Computed values

Co2NiAg3 (space group P3m1, no. 156); GGA-PBEsol; density of states within about 0.2 eV of the Fermi level: 1.007 states/eV per atom; spin polarisation near the Fermi level: -68.66 %; largest spin moment on one atom: 1.763 μB; orbital moment of the most magnetic element: 0.103 μB